Mg3TaO2N2 (R-3m) by r²SCAN -> crystallographic density Dx 6.62 g/cm³, ΔE vs. competing phases 57 meV per atom, crystal binding energy relative to isolated atoms 5.65 eV atom⁻¹, total DOS at the Fermi energy 0.12 per eV per atom
Fr2CsH3 (P-3m1) by r²SCAN -> crystallographic density Dx 5.43 g/cm³, ΔE vs. competing phases 25 meV per atom
K2Cr3Hf4Si3O24 (C2) by r²SCAN -> crystallographic density Dx 4.10 g/cm³, ΔE vs. competing phases 62 meV per atom, crystal binding energy relative to isolated atoms 6.12 eV atom⁻¹
ScIrGa (Cmcm) by r²SCAN -> crystallographic density Dx 9.95 g/cm³, crystal binding energy relative to isolated atoms 5.55 eV atom⁻¹, total DOS at the Fermi energy 0.521 per eV per atom
Lu2IrIn (Fm-3m) by r²SCAN+rVV10 -> crystallographic density Dx 13.02 g/cm³, ΔE vs. competing phases 129 meV per atom, crystal binding energy relative to isolated atoms 5.54 eV atom⁻¹, total DOS at the Fermi energy 0.45 per eV per atom
double perovskite barium manganese tungstate by r²SCAN+U -> crystallographic density Dx 7.28 g/cm³, ΔE vs. competing phases -59 meV per atom
LuB (R-3m) by r²SCAN+rVV10 -> crystallographic density Dx 10.06 g/cm³, ΔE vs. competing phases 61 meV per atom, crystal binding energy relative to isolated atoms 5.98 eV atom⁻¹, total DOS at the Fermi energy 0.55 per eV per atom
Mo4N2H (R3m) by GGA-PBEsol -> crystallographic density Dx 9.54 g/cm³, ΔE vs. competing phases 60 meV per atom, total DOS at the Fermi energy 0.46 per eV per atom
TlCu3In6SiTe13 (P1) by r²SCAN+rVV10 -> crystallographic density Dx 5.83 g/cm³, ΔE vs. competing phases 32 meV per atom, crystal binding energy relative to isolated atoms 3.15 eV atom⁻¹
MgAu4Zn3 (P4/mmm) by r²SCAN -> crystallographic density Dx 13.04 g/cm³, ΔE vs. competing phases 7 meV per atom, total DOS at the Fermi energy 0.22 per eV per atom
KMgI3 (Pnma) by r²SCAN+rVV10 -> crystallographic density Dx 4.15 g/cm³, ΔE vs. competing phases 0 meV per atom, crystal binding energy relative to isolated atoms 2.83 eV atom⁻¹
trifluoroborane (P63/m) by rev-vdW-DF2 -> crystallographic density Dx 2.05 g/cm³, ΔE vs. competing phases 6 meV per atom [lab value: BF3 (phase not stated): density 1.87 g/cm³ (143 K, solid, relative density)]
KTlGa2Te3 (P2/m) by r²SCAN+rVV10 -> crystallographic density Dx 5.42 g/cm³, ΔE vs. competing phases 11 meV per atom, crystal binding energy relative to isolated atoms 3.01 eV atom⁻¹
Sc3TaN4 (P63/mmc) by r²SCAN -> crystallographic density Dx 7.03 g/cm³, ΔE vs. competing phases 6 meV per atom, crystal binding energy relative to isolated atoms 6.91 eV atom⁻¹, total DOS at the Fermi energy 0.06 per eV per atom
ZrTiRu2Rh2Al2 (R-3m) by HSE -> crystallographic density Dx 8.64 g/cm³, ΔE vs. competing phases 10 meV per atom
CsSr2LaNi8P8 (P4mm) by r²SCAN -> crystallographic density Dx 5.47 g/cm³, ΔE vs. competing phases 29 meV per atom, crystal binding energy relative to isolated atoms 4.46 eV atom⁻¹, total DOS at the Fermi energy 0.61 per eV per atom